DFT results

Calculations on the reactant complex of the gas-phase reaction MoOF4 + cyclo[OSiH2OSiH2OSiH2OSiH2] → MoO(OSiH2OSiH2OSiH2OSiH2F)F3 (singlet; second reactant: a molecular model of a siloxane ring of four Si; surface modeled: silica) with ωB97X-D3(BJ) yield a r(Si–F) for the bond made in the reaction of 2.97 Å and a Mayer bond order of the Si–F bond formed in the reaction of 0.00.